HfNbSn(100) surface (space group I4/mmm, #139), 4.0 Å slab; rMS-RPBEl; density of states within about 0.2 eV of the Fermi level: 1.259 states/eV per atom
CoPtPdNi(100) surface (space group I-4m2, #119), 3.8 Å slab; BLYP; density of states within about 0.2 eV of the Fermi level: 1.549 states/eV per atom; spin polarisation near the Fermi level: -72.86 %; largest spin moment on one atom: 1.975 μB
L10 AuCu(101) surface (space group P4/mmm, #123), 11.1 Å slab; DFT (r2SCAN); density of states within about 0.2 eV of the Fermi level: 0.312 states/eV per atom
Co3CuAl4(110) surface (space group P2/m, #10), 9.2 Å slab; hybrid DFT (HSE06); density of states within about 0.2 eV of the Fermi level: 0.304 states/eV per atom
Sc3NiZn2 (space group Cmmm, #65); rVV10; density of states within about 0.2 eV of the Fermi level: 0.745 states/eV per atom
Ti2Ni3Cu3 (space group R32), (10-10) surface, 3.9 Å film; hybrid DFT (HSE06); density of states within about 0.2 eV of the Fermi level: 0.392 states/eV per atom
Sc2NiAs, (010) film, about 9 Å thick (on the ordered crystal's own axes), with Pd for the outermost Ni; DFT (PBEsol); density of states within about 0.2 eV of the Fermi level: 0.838 states/eV per atom; spin polarisation near the Fermi level: 5.50 %; largest spin moment on one atom: 0.184 μB
TiV2C2(010) surface (space group Immm, #71), 6.0 Å slab; DFT (r2SCAN); density of states within about 0.2 eV of the Fermi level: 0.667 states/eV per atom
Ta3Nb2Fe (space group Cmmm, #65); HSEsol; density of states within about 0.2 eV of the Fermi level: 0.935 states/eV per atom; spin polarisation near the Fermi level: 3.16 %; largest spin moment on one atom: 2.795 μB
Mg5LaY2 (space group I4/mmm), (100) surface, 5.3 Å film; DFT (r2SCAN); density of states within about 0.2 eV of the Fermi level: 1.050 states/eV per atom
CoNi3(110) surface (space group P4/mmm, #123), 5.2 Å slab; DFT (PBEsol); density of states within about 0.2 eV of the Fermi level: 1.580 states/eV per atom; spin polarisation near the Fermi level: -75.71 %; largest spin moment on one atom: 1.894 μB
ordered Ta0.8Nb0.2C(001) surface (space group I4/m, #87), 4.4 Å slab; DFT (r2SCAN) (remark: doubtful); density of states within about 0.2 eV of the Fermi level: 0.299 states/eV per atom
InGa2BAs4 (space group R3m); DFT (PBEsol); density of states within about 0.2 eV of the Fermi level: 0.038 states/eV per atom; shear modulus (Hill average): 39.12 GPa; Young's modulus (Hill average): 99.37 GPa; elastic constant C11: 119.1 GPa; elastic constant C12: 46.87 GPa; elastic constant C13: 38.86 GPa
TaW2MoN4 (space group P-6m2); DFT (PBEsol); density of states within about 0.2 eV of the Fermi level: 0.333 states/eV per atom; shear modulus (Hill average): 235.2 GPa; Young's modulus (Hill average): 587.8 GPa; elastic constant C11: 655.7 GPa; elastic constant C12: 233.0 GPa; elastic constant C13: 237.8 GPa
TaPt2(001) surface (space group I4/mmm, #139), 12.6 Å slab; DFT (LDA); density of states within about 0.2 eV of the Fermi level: 0.560 states/eV per atom
In8Sn3(100) surface (space group C2/m, #12), 5.1 Å slab; GAM; density of states within about 0.2 eV of the Fermi level: 0.624 states/eV per atom
Au2Cu2Sn3Bi(11-20) surface (space group P3m1, #156), 4.3 Å slab; DFT (PBEsol) (remark: doubtful); density of states within about 0.2 eV of the Fermi level: 0.416 states/eV per atom
BaRu2As2, (101) slab, ~8 Å thick, indexed on the ordered crystal's axes, outermost As replaced by P; BLYP; density of states within about 0.2 eV of the Fermi level: 0.838 states/eV per atom
In2B2As3Sb (space group Cm, #8); DFT (r2SCAN); density of states within about 0.2 eV of the Fermi level: 0.109 states/eV per atom
Mg3Ga(111) surface (space group Pm-3m, #221), 10.0 Å slab; DFT (LDA) (remark: doubtful); density of states within about 0.2 eV of the Fermi level: 0.333 states/eV per atom
Mg5In2Sn2(001) surface (space group C2/m, #12), 18.5 Å slab; SOGGA; density of states within about 0.2 eV of the Fermi level: 0.382 states/eV per atom
ZrNb2C3 (space group Immm, #71); v2-sregTM; density of states within about 0.2 eV of the Fermi level: 0.320 states/eV per atom
Ta3Al, (010) film, about 10 Å thick (on the ordered crystal's own axes), with In for the outermost Al; TM; density of states within about 0.2 eV of the Fermi level: 0.956 states/eV per atom
Au2SnBi2(010) surface (space group P21/m, #11), 4.3 Å slab; hybrid DFT (HSE06); density of states within about 0.2 eV of the Fermi level: 0.207 states/eV per atom
Zr4AsN2S(11-20) surface (space group P-6m2, #187), 5.1 Å slab; r²SCAN+D3(BJ); density of states within about 0.2 eV of the Fermi level: 0.317 states/eV per atom
Co3Ni(111) surface (space group Pm-3m, #221), 4.0 Å slab; rev-vdW-DF2; density of states within about 0.2 eV of the Fermi level: 1.177 states/eV per atom; spin polarisation near the Fermi level: -75.51 %; largest spin moment on one atom: 1.667 μB
Mg3ZrCu4(10-10) surface (space group R-3m, #166), 3.8 Å slab; hybrid DFT (HSE06); density of states within about 0.2 eV of the Fermi level: 0.554 states/eV per atom
NbIrB3 (space group Cmcm), (001) surface, 9.5 Å film; DFT (r2SCAN); density of states within about 0.2 eV of the Fermi level: 0.210 states/eV per atom
PtPd2Au(11-20) surface (space group C2/m, #12), 4.2 Å slab; DFT (r2SCAN); density of states within about 0.2 eV of the Fermi level: 1.933 states/eV per atom
ZrPtIn(110) surface (space group F-43m, #216), 6.7 Å slab; DFT (r2SCAN); density of states within about 0.2 eV of the Fermi level: 1.246 states/eV per atom
MgNi2Al(110) surface (space group Fm-3m, #225), 8.3 Å slab; DFT (r2SCAN); density of states within about 0.2 eV of the Fermi level: 0.460 states/eV per atom
NbW (space group P4/nmm); MS1; density of states within about 0.2 eV of the Fermi level: 0.599 states/eV per atom